Formula, Space group, System, Method, Remark, Result
Cu2Pd5Ti, I4/mmm, "(1 0 0)-oriented surface, 9.8 Å thick", HSE12, -, theoretical band gap 0.00 eV
Al3LaGe2, P63/mmc, "point defect H(i)⁰, 48-site supercell", r2SCAN+rVV10, -, "near-Fermi-level density of states (DOS, window half-width ≈ 0.4 eV) 0.375 states/eV per atom"
Ni6Fe, R-3, -, EAM (force field), -, min. optical phonon freq. at Γ (imag. as negative) 181.8 cm⁻¹
Al4AuPd, P4/mmm, "(1 0 1)-oriented surface, 10.3 Å thick", DFT (LDA), doubtful: it includes the strain energy of another functional's geometry, E_surf 1.26 J/m^2